At the DFT (r2SCAN) level, RbScC2S6 in R-3 (remark: doubtful) shows a harmonic average of the effective mass of holes over crystal directions of 1.249 m_0.
At the MS1 level, Al$_{2}$TaW in Cmmm, orthorhombic shows an E$_{f}$ of -0.06 eV/atom.
At the rev-vdW-DF2 level, Y2Zr4Pt5Rh in I4/mmm shows a density of states N(E) averaged over approximately E$_{F}$ ± 0.4 eV of 0.812 states/eV per atom.
At the SevenNet-0 (machine-learned potential) level, NbO$_{4}$Y in F$\bar{4}$3m, cubic (remark: without LO-TO splitting) shows a highest phonon wavenumber at q = 0 (without LO–TO splitting) of 925 cm^-1. Experimentally, NbO4Y (M fergusonite (monoclinic), C2/c) has a highest zone-centre phonon of 815 cm⁻¹ (powder, Raman-active modes only, Raman spectroscopy).
According to DFT-PBEsol, Pb3ZnSe2Te2 in Amm2 has a lowest zone-centre optic mode frequency (negative when imaginary) of 26.78 cm^-1.
According to HSE06+D3(BJ), AsP$_{5}$ in Cm, monoclinic (remark: doubtful: it includes the strain energy of another functional's geometry) has an E$_{f}$ of 0.06 eV/atom.
At the DFT-PBEsol level, ErFe₂Si₂ in I4/mmm, tetragonal (ε_biax = +2% in the (001) plane, all other strains zero) shows an average nearest-neighbour interatomic distance of 2.427 Å, a shortest Fe nearest-neighbour distance of 2.263 Å and a distance from iron to the furthest atom in its first coordination sphere of 2.263 Å.
According to DFT (r2SCAN), CGe$_{4}$ in R3m, rhombohedral (+2% biaxial strain parallel to (0001)) has a lowest zone-centre optic mode frequency (negative when imaginary) of 54.13 cm^-1.